We ran PBEsol on the band of the O-H stretch of weakly hydrogen-bonded OH bonded to Si (the higher in wavenumber of 2 such; one mode per cell) at the reacting site after the step Mg-O-H* + HfCl4 → Mg-O-HfCl3* + HCl (earlier: MgCp2 binds at O-H and loses Cp as CpH, then H2O replaces the grafted group's Cp with OH, releasing CpH) on OH-terminated α-cristobalite SiO2(101) with 4.9 single Si-OH groups per nm² (1.6 nm² cell) (remark: the product may have lower forms) and found that its mean length of the stretching bonds is 0.975 Å.